Simulation summary

crystal; space group; system; theory; remark; result
PbNi2Sn2O7; I4/mmm; -; PBEsol+DMFT; not the ground state; computed electronic band gap 2.73 eV
In5N2PAs2; R3m; +2.4% biaxial strain in the (0001) plane; PET-OMAD-S (machine-learned potential); -; lowest Γ-point phonon frequency excluding acoustic modes (imaginary reported as negative) 31.65 cm⁻¹
La2AsS; P4/mmm; -; SevenNet-0 (machine-learned potential); -; atomic volume 27.4 Å3/atom
PdFeOTe; P4/nmm; at 3 GPa; HSE06; -; "N(E) within ~0.2 eV of EF 0.319 states/eV per atom; spin polarization near the Fermi level 1.26 %; highest spin moment of any atom 3.702 μB"
Mo2WB6; R-3m; -; AM05; -; atomic volume 8.6 Å3/atom
Ba2Ag; P-3m1; -; SOGGA; -; heat of formation -0.04 eV/atom
Y2SiS; P4/mmm; -; LDA; without LO-TO splitting; highest optical phonon frequency at Γ 322 cm⁻¹
HfNiSi2; Pmn21; -; r2SCAN; -; atomic volume 13.9 Å3/atom